{"compound": "InGaZnO4 in the amorphous state", "system": "O atom (bonded to 1 Ga and 2 Zn; 3.46 Å from the defect) at an O vacancy holding one H (charge +1; as H on metal; the missing O was bonded to 1 In, 1 Ga and 1 Zn; nearest metals Zn at 1.9 Å, Ga at 2.0 Å, In at 2.2 Å, Ga at 2.6 Å and Ga at 2.9 Å)", "method": "HSE06 on r2SCAN geometries", "remark": "such values missed their lab check; a learned potential made the glass; the sign means little, as η is near 1", "C_Q(¹⁷O) [MHz]": 3.68}
{"compound": "a-SiO2 with a surface OH coverage of 4.1 per nm²", "system": "reaction O-[C4H12NSi]* + MoO2Cl2 → O-MoOCl2(O[C4H12NSi])* at a full inhibitor layer of bis(dimethylamino)dimethylsilane (bound by SiMe2(NMe2)2 + H* → SiC4H12N* + C2H7N; 2.1 per nm²), 1.45 nm² cell, gas at 10 Pa", "method": "transition-state theory on optB88-vdW//r2SCAN+rVV10", "remark": "not checked against measurements; one patch of a glass that a learned potential made; the product can fall back, so it assumes a further step that takes 1 s; the slab has a lower form; with estimated vibrations", "lg(r_net / s⁻¹) per site, competing pathways excluded, T = 250 °C": -10.8, "lg(r_net / s⁻¹) per site, competing pathways excluded, T = 400 °C": -10.7, "lg(r_net / s⁻¹) per site, competing pathways excluded, T = 550 °C": -11.2}